## single Co adatom on a coherently strained Ni bilayer on a substrate of Cu(100)
RPBE results
remark: not checked against measurements; the added element's arrangement is assumed
ΔE_hop, easy direction: 0.742 eV
E_exch, barrier for swapping with a top-layer atom: 0.610 eV

## single Ti adatom on the Rh(110) surface
r2SCAN+rVV10 results
remark: this method missed its lab check on barriers; the adatom is metastable, as it's lower once it enters or rearranges the surface; the slab's magnetism may be an artefact
ΔE_hop, easy direction: 0.056 eV
activation energy for adatom hopping in the second easiest direction: 1.204 eV
E_exch, barrier for swapping with a top-layer atom: 0.217 eV